Q: What does PET-MAD (a learned potential) give for the Σ9(114) W GB interstitially co-doped with Si (position 1) and C (position 3)?
A: The E_seg per defect is -1.75 eV, the grain-boundary energy γGB is -0.23 J m-2 and the excess free volume is 0.874 Å.